Computed values

When AgZnAsO4 in I-4 is calculated with r2SCAN, the cell volume per atom is 14.6 Å^3/atom.
When LaYSi2O7 in C2/c (C2 order with 33% unlike pairs) is calculated with r2SCAN, the effective mass of electrons is 0.59 m0.
We ran DD-r2SCANH on C2H6Zn in P2_1/c and found that its computed bandgap is 7.31 eV.
We ran HSE06 on Li3BiO4 in I-43m (on the lattice of Li3NbO4) and found that its Hill-averaged Poisson ratio is 0.300, its longitudinal sound velocity vl (polycrystalline) is 5.745 km/s, its polycrystalline transverse sound velocity is 3.070 km/s and its θD from the mean sound velocity is 486.8 K.
When Mn3AgAl4 in Pmmm is calculated with PET-OMat-S (machine-learned potential), the formation enthalpy is -0.17 eV per atom.
We ran r2SCAN on Pb2Se3 in C2/c (remark: doubtful: it includes the strain energy of another functional's geometry) and found that its formation enthalpy is -0.44 eV per atom.
When Ag2SiSSe2 in Cmc2_1 is calculated with r2SCAN, the crystal density is 5.155 g cm⁻³, the ⟨dNN⟩ is 2.333 angstrom, the cell length a is 12.06 angstrom, the b is 7.237 angstrom, the c-axis lattice parameter is 6.407 angstrom and the avg. NN distance at the Si site (4 neighbors) is 2.230 angstrom.
We ran r2SCAN+rVV10 on LuPo in P6_3/mmc and found that its DOS within ~0.2 eV of EF is 0.649 states/eV per atom.
We ran PBEsol on Ca3Hf2S7 in I4/mmm and found that its formation enthalpy is -1.66 eV per atom.
We ran rVV10 on C32H16O6 in P21/c (remark: without LO-TO splitting) and found that its highest Γ-point phonon frequency is 3133 cm⁻¹.
When HfPdNiAl in F-43m is calculated with r2SCAN, the DOS within ~0.2 eV of EF is 0.616 states/eV per atom and the average Fermi velocity is 4.384 10⁵ m/s.
We ran optB88-vdW on ZnSe in P6_3/mmc and found that its bulk modulus K is 74 GPa. As measured, ZnSe (F-43m) has a bulk modulus of 62.5 GPa.
When Ag3CuSn2 in Amm2 is calculated with PBEsol, the formation enthalpy is 0.03 eV per atom.
We ran r2SCAN on MgCdZnHgTe4 in Pmm2 (-2% uniaxial strain along [010]) and found that its cell length a is 4.530 angstrom, its b is 4.452 angstrom, its c-axis lattice parameter is 13.06 angstrom, its crystal density is 5.754 g cm⁻³, its ⟨dNN⟩ is 2.754 angstrom and its smallest first-neighbour distance of tellurium is 2.676 angstrom.
When Sn5C4O in Immm (+1.5% biaxial strain in the (001) plane) is calculated with r2SCAN, the computed bandgap is 0.00 eV.
We ran PBEsol on TaIn2 in P6_222 (on the lattice of TaSn2) and found that its DOS within ~0.2 eV of EF is 0.729 states/eV per atom.
When BaLi2Ga in R-3m (on the lattice of BaCu2Ga) is calculated with PBEsol, the computed bandgap is 0.00 eV.
We ran r2SCAN on Cd5MgS3Te3 in Cm and found that its formation enthalpy is -0.76 eV per atom.
When MnNi5 in Imm2 is calculated with r2SCAN (remark: not the ground state; doubtful), the cell volume per atom is 11.0 Å^3/atom.
We ran HSE06+BSE on ScAlO3 in R-3c and found that its n_BSE(589 nm) is 2.091.
When corundum-type Mg4Ta2O9 in P-3c1 (+0.75% biaxial strain in the (0001) plane) is calculated with r2SCAN (remark: doubtful), the hole conductivity effective mass (directional harmonic mean) is 2.785 m0.
When Mg4Pt2GaSn in P-6m2 (+0.5% uniaxial strain along [1-100]) is calculated with r2SCAN, the DOS within ~0.2 eV of EF is 0.165 states/eV per atom, the strain energy Es is 0.174 meV per atom and the uniaxial stress (+ tensile, − compressive) is 0.566 GPa.
We ran PBEsol on CdZrN2 in I4_1/amd and found that its lowest zone-centre optic mode frequency (negative when imaginary) is -57.99 cm⁻¹, its relative permittivity εr (electronic contribution, averaged over directions) is 10.75 and its long-wavelength refractive index n∞ averaged over polarisation directions is 3.279.
We ran HSE06 on ordered Mg0.5Cd0.5Te in Cm (Cm order with 54% unlike pairs) and found that its ΔE vs. Pmc21 order is 0.023 meV per atom.
We ran PBEsol on CaSn2Te3 in Immm and found that its computed minimum vertical band gap is 0.665 eV.
We ran r2SCAN on SrV2MoO8 in C2/m (-2.25% biaxial strain in the (010) plane, other dimensions held) and found that its magnetic moment is 0.17 Bohr magnetons per atom.
When CeCu2Pb2 in I4/mmm is calculated with LDA, the DOS within ~0.2 eV of EF is 2.731 states/eV per atom, the spin polarisation of the electronic states near the Fermi level is 86.54 % and the largest local spin magnetic moment μ_spin is 0.880 μB.
When Pt2CoAl3 in P4/mmm (on the lattice of Rh2CoAl3) is calculated with PBEsol, the magnetic moment is 0.09 Bohr magnetons per atom.
We ran HSE06+D3(BJ) on C6H5ClN2 in P-1 (remark: doubtful: the cell isn't fully relaxed) and found that its computed bandgap is 3.51 eV.
We ran PBEsol on Sc5In3 in I4/mmm and found that its formation enthalpy is -0.39 eV per atom.
When Zn2LaBiO6 in R-3 (+3.6% shear strain between [11-20] and [1-100]) is calculated with vdW-DF-C09, the computed bandgap is 1.75 eV.
We ran SevenNet-0 (machine-learned potential) on BaTi2HfO6 in P4/mmm and found that its lowest zone-centre optic mode frequency (negative when imaginary) is -183.7 cm⁻¹.